Computed values

Calculations on 4H-SiC with aluminum doping of 10^19.6 cm⁻³ for a growth temperature of 1200 °C and an anion share of 0.8 with VASP (PBEsol with hybrid band edges) yield a log10 of the holes per cm³ of 16.48, an acceptor level of 0.354 eV, a log10 of the solubility per cm³ of 18.44 and a supersaturation of 0.558 eV.

With VASP (PBEsol with hybrid band edges), we obtain for WS₂ containing 10^20.54 Ta atoms/cm³, grown at 1100 °C and anion richness 0.9 (0 = anion-poor, 1 = anion-rich) a log10 of the holes per cm³ of 20.54, an acceptor level of 0.203 eV and a supersaturation of 0.104 eV.